Calculated properties

According to HSE, a V_Se[0] center (next to 2 Sn and 1 Ti) in a sheet of TiSnS3Se (36-atom simulation cell, with respect to the elemental phases) has a formation energy of 1.0 eV.

According to r²SCAN+rVV10, a V_Ge[0] center (site 3 of 3) in Si6CGe5 (P1) (36-atom simulation cell, with respect to the elemental phases) has a formation energy of 2.6 eV.

At the r²SCAN+SOC level, a Cd_Zn center (site 5 of 7) in MgHfZn11 (P-1) (site fraction 1/22) (remark: doubtful: it includes the strain energy of another functional's geometry) shows a substitutional energy of 0.4 eV.

At the HSE level, the (001) face of trirutile MgBi2O6 (4.9 Å thick layer) shows a calculated minimum direct energy gap of 2.628 eV. In experiments on bulk MgBi2O6 (P42/mnm), the optical gap is 1.61 eV (diffuse reflectance).

According to HSE, the (110) surface of Ta3Nb2W5 (P2/m) (7.1 Å film) (remark: doubtful: it includes the strain energy of another functional's geometry) has a surface energy σ of 3.5 J/m².

According to r²SCAN+D4+SOC, the (001) face of In2GaAlSe6 (C2/c) (7.9 Å thick layer) (remark: doubtful: it includes the strain energy of another functional's geometry) has a surface energy σ of 0.5 J/m².

According to DFT-LDA, AsSe2 (C2/m) has a calculated largest spacing between adjacent energy levels near the Fermi level of 0.442 eV and a calculated gap between the highest occupied and lowest unoccupied levels of 0.442 eV.

According to HSE, the (010) face of V3Mo2Ru (Cmmm) (6.4 Å thick layer) (remark: doubtful: it includes the strain energy of another functional's geometry) has a surface energy σ of 3.2 J/m².

At the HSE level, the (001) face of europium(II) iodide (P21/c) (7.7 Å thick layer) shows a valence band maximum below the vacuum level of 5.5 eV.

According to r²SCAN+D3(BJ), a Se_I center (next to 1 Li and 2 Sc) in LiScI4 (C2/m) (site fraction 1/24) has a unit-cell parameter a of 15.38 Å, a lattice constant b of 4.103 Å, a length of lattice vector c of 7.240 Å, an average bond length at the dopant site (3 nearest neighbors) of 2.597 Å and a per-atom volume change ΔV/V0 of -1.476 %.

According to HSE, KAlSeTe (I212121) has an atomic volume of 33 Å³/atom.

According to DFT-LDA, the (11-20) face of indium oxide (R-3) (8.3 Å thick layer) has a valence band maximum below the vacuum level of 6.9 eV. In experiments on In2O3 (Ia-3), the ionisation energy is 8.15 eV.

At the r²SCAN+SOC level, B2 PtAl (Pm-3m) shows a density of states within about 0.4 eV of the Fermi energy of 0.330 states/eV per atom.

At the PET-OMAD-S (machine-learned potential) level, Hf6CN2 (P-31m) shows a B0 of 154 GPa.

At the GGA-PBEsol level, RuFeP4 (P2/m) (remark: doubtful: the gap is so narrow that the bands may be inverted) shows a hole effective mass (harmonic mean over directions) of 0.574 m₀.

At the r²SCAN+D3(BJ)-ATM level, a Bi_Cd center in Cu2CdSiS4 (I-42m) (site fraction 1/5) (remark: doubtful) shows a calculated largest spacing between adjacent energy levels near the Fermi level of 0.739 eV. Measurements on undoped Cu2CdSiS4 (orthorhombic, Pmn21) find a band gap of 2.45 eV.